First-principles data

With transition-state theory on r²SCAN+rVV10 with PBEsol's prefactor, we obtain for an isolated Ru adatom at the B-type step of Ru(0001), triangular microfacet, with every third step-edge site occupied by Mn (remark: this method missed its lab check on barriers; the program warned about an electronic state; functionals disagree on its spin; the added element's arrangement is assumed) a hop frequency per pathway on the terrace at 25 °C of 390 s⁻¹, a hop frequency per pathway on the terrace at 100 °C of 39000 s⁻¹, a hop frequency per pathway on the terrace at 250 °C of 7.6e+06 s⁻¹ and a hop frequency per pathway on the terrace at 400 °C of 1.4e+08 s⁻¹.